DFT results

r²SCAN+rVV10 with HSE06 band edges predicts that the TiN(001)/Hf-ended SrHfO3(010) interface has an n-SBH of 1.56 eV.

r²SCAN+rVV10 gives Ti2AlC(0001) [P6_3/mmc]/VTc(110) [Pm-3m] an ideal work of separation (W_sep) of 5.31 J/m2, a closest atomic contact across the interface of 2.58 Å and a work function of Ti2AlC minus that of VTc of -0.03 eV.

r2SCAN gives the ScAu/diamond(001) contact an interface energy E_int of 2.44 J/m2.

r²SCAN with HSE06 band edges predicts that the Y3Si5/Si(110) contact, with Ir segregation (remark: this method failed its lab check) has an n-SBH of 0.57 eV and a p-SBH of 0.55 eV.

r²SCAN+rVV10 gives MoN(10-10) [P6_3mc]/AgAuF4(100) [I4/mcm] a closest atomic contact across the interface of 1.98 Å and an interface dipole barrier of -2.13 eV.

r²SCAN+rVV10 with HSE06 band edges predicts that V3B4(001) [Immm]/AlInAs2(001) [P-4m2] [zincblende (100)] (remark: this method failed a lab check: a barrier's change between two metals on one substrate) has an n-SBH of 0.58 eV and a p-SBH of 0.81 eV.

r²SCAN with hybrid band edges gives a Ti0.8Nd0.2O1.9 gate dielectric on GaP (remark: a learned potential made the glass; this method failed its lab check; 4f levels left out) a conduction band offset (CBO, Ti0.8Nd0.2O1.9 relative to GaP) of 0.307 eV and a valence band offset (VBO, hole barrier) of 2.226 eV.

r²SCAN+rVV10 with HSE06 band edges predicts that Y2O3(110) [Ia-3] on top of Si(110) [Fd-3m] has a valence band offset ΔEv (positive if lower in Si) of -3.89 eV and a conduction band offset ΔEc (positive if lower in Si) of 0.68 eV. When the interface of Si with Y2O3 is measured, the valence band offset is 1.6 eV (in size, film, XPS) and the conduction band offset is 3.3 eV (in size, film, XPS).